CoSi thermal ALD with alternating CoH(PF3)4 and SiH3CH3 pulses, CoH(PF3)4 first, on CoSi(100) with mixed Co–Si termination, doses: 10 Pa for 2 s then 100 Pa for 10 s, with 5 s purges by a mean-field microkinetic model on rev-vdW-DF2 (worse than guessing on published processes) (remark: this model missed its lab check; growth from the precursor alone may be false; saturation is unsure, as dense layers rebuild the surface; no growth of CoSi, with solid C favoured; that may be false, as this functional puts deposition too far uphill) => net per-cycle Co growth at 100 °C 0.00 atoms/nm², net per-cycle Si growth at 100 °C 0.00 atoms/nm², net per-cycle Co growth at 200 °C 0.00 atoms/nm², net per-cycle Si growth at 200 °C 0.00 atoms/nm², net per-cycle Co growth at 300 °C 0.00 atoms/nm², net per-cycle Si growth at 300 °C 0.00 atoms/nm²
Co(iPr-AMD)2/SiH4 thermal ALD of CoSi2 on Si-terminated CoSi2(111), doses: 10 Pa for 2 s then 100 Pa for 10 s, with 5 s purges, iPr-amd: N,N'-diisopropylacetamidinate by a mean-field microkinetic model on r²SCAN+rVV10//rev-vdW-DF2 (worse than guessing on published processes) (remark: this model missed its lab check; growth from the precursor alone may be false; the precursor already loosens a ligand as it lands; the model has no sink for the precursor's carbon, so any that stays limits growth; the precursor may be bound too weakly, as this method favours another spin; saturation is unsure, as dense layers rebuild the surface; no growth of CoSi2, with solid SiC favoured; that may be false, as this functional puts deposition too far uphill; not yet steady) => net per-cycle Co growth at 200 °C 0.00 atoms/nm², net per-cycle Si growth at 200 °C 0.0053 atoms/nm²